Formula, Symmetry, Functional, Volume per atom [Å^3/atom]
CrF6Zn, "R-3, #148", SevenNet-0 (machine-learned potential), 13.5
KCdSbBr5Cl, P1, PET-OMAD-S (machine-learned potential), 34.2